DFT results

Formula	System	Functional	¹⁷O quadrupolar coupling constant CQ [MHz]	N↑ − N↓ in the atom's Voronoi cell [electrons]
α-quartz silicon dioxide	carbon-on-silicon substitution neighboring an oxygen vacancy defect (CSi–VO), charge -1, spin 1/2, about C1 symmetry, nucleus: O with 1 C at 1.35 Å and 1 Si at 1.69 Å, 1.35 Å from the atom with the most spin	r²SCAN on HSE06 geometries	-9.03	0.094